At the rev-vdW-DF2 level, an ordered monolayer of the aminosilane C10H12F5NSi (O-H* + R-SiMe2(NMe2) → O-SiMe2R* + HNMe2, R = pentafluorophenyl) on hexagonal 4H-SiC(0001) with one OH per top-layer Si (1-molecule cell, 2.04 molecules/nm²) (remark: this kind of calculation missed its lab check; on the hexagonally stacked one of this polytype's two terraces) shows a ML thickness (top atom of uncoated substrate to top atom of film, leaving out H) of 5.2 Å. At the rev-vdW-DF2 level, an ordered monolayer of the thiol C6HF5S (R-SH → RS* + H*, R = pentafluorophenyl, H* on a surface anion) on bare rutile TiO2(110) (2-molecule cell, 3.49 molecules/nm²) (remark: this kind of calculation missed its lab check; sensitive to the slab's thickness; not every molecule is bonded to the surface; protons moved, so the layer isn't quite the equation's product) shows a ML thickness (top atom of uncoated substrate to top atom of film, leaving out H) of 6.4 Å. According to rev-vdW-DF2, an ordered monolayer of the amine C12H27N (R-NH2 → RNH2*, R = dodecyl) on pristine (001) facet of monoclinic-phase ZrO2 (1-molecule cell, 3.73 molecules/nm²) (remark: this kind of calculation missed its lab check) has a ML thickness (top atom of uncoated substrate to top atom of film, leaving out H) of 11.1 Å. According to rev-vdW-DF2, an ordered monolayer of the thiol C11H24OS (R-SH → RS* + ½ H2, R = 11-hydroxyundecyl) on clean Ta(110) (1-molecule cell, 4.35 molecules/nm²) (remark: this kind of calculation missed its lab check) has a ML thickness (top atom of uncoated substrate to top atom of film, leaving out H) of 14.0 Å. At the rev-vdW-DF2 level, an ordered monolayer of the phosphonic acid C12H27O3P (R-PO(OH)2 → RPO3H* + H*, R = dodecyl, H* on a surface anion) on unfunctionalized RuO2(110) (1-molecule cell, 2.55 molecules/nm²) (remark: this kind of calculation missed its lab check; r2SCAN+rVV10's magnetism here may be an artefact; without spin, though the layer may be magnetic) shows a ML thickness (top atom of uncoated substrate to top atom of film, leaving out H) of 9.0 Å. According to rev-vdW-DF2, an ordered monolayer of the phosphonic acid C12H11O3P (R-PO(OH)2 → RPO3H* + ½ H2, R = biphenyl-4-yl) on clean Rh(111) (2-molecule cell, 4.02 molecules/nm²) (remark: this kind of calculation missed its lab check) has a ML thickness (top atom of uncoated substrate to top atom of film, leaving out H) of 10.5 Å. According to rev-vdW-DF2, an ordered monolayer of the thiol C7H8S (R-SH → RS* + H*, R = benzyl, H* on a surface anion) on bare AlN(10-10) (2.59 molecules per nm², 2 per cell) (remark: this kind of calculation missed its lab check) has a ML thickness (top atom of uncoated substrate to top atom of film, leaving out H) of 4.5 Å. At the rev-vdW-DF2 level, an ordered monolayer of the carboxylic acid C13H23F3O2 (R-COOH → RCOO* + ½ H2, R = 12,12,12-trifluorododecyl) on unfunctionalized RuAl(110) (1-molecule cell, 3.99 molecules/nm²) (remark: this kind of calculation missed its lab check; r2SCAN+rVV10's magnetism here may be an artefact) shows a ML thickness (top atom of uncoated substrate to top atom of film, leaving out H) of 15.6 Å. At the rev-vdW-DF2 level, an ordered monolayer of the sulfonic acid C12H26O3S (R-SO3H → RSO3* + H*, R = dodecyl, H* on a surface anion) on bare tetragonal SrTiO3(001), SrO-ended (1-molecule cell, 3.3 molecules/nm²) (remark: this kind of calculation missed its lab check) shows a ML thickness (top atom of uncoated substrate to top atom of film, leaving out H) of 11.8 Å. At the rev-vdW-DF2 level, an ordered monolayer of the amine C18H39N (R-NH2 → RNH2*, R = octadecyl) on clean Cu(110) (2-molecule cell, 4.46 molecules/nm²) (remark: this kind of calculation missed its lab check) shows a ML thickness (top atom of uncoated substrate to top atom of film, leaving out H) of 20.1 Å. At the rev-vdW-DF2 level, an ordered monolayer of the alcohol C10H5F17O (R-OH → RO* + ½ H2, R = 1H,1H,2H,2H-perfluorodecyl) on clean Al(111) (1-molecule cell, 3.63 molecules/nm²) (remark: this kind of calculation missed its lab check) shows a ML thickness (top atom of uncoated substrate to top atom of film, leaving out H) of 14.2 Å.